Computed values

the aqueous reaction with reactants HOCl and SiH₂(OH)(GeH₃) and products HCl and SiH₂(OH)(OGeH₃) (undissociated molecules at 1 mol/L in pure water, no explicit solvent) was studied in DLPNO-CCSD(T)/CBS//B3LYP-D4 plus ωB97M-V/SMD solvation (remark: checked against only a few measurements), where its change in Gibbs energy on reaction at 25 °C equals -377.7 kJ mol⁻¹.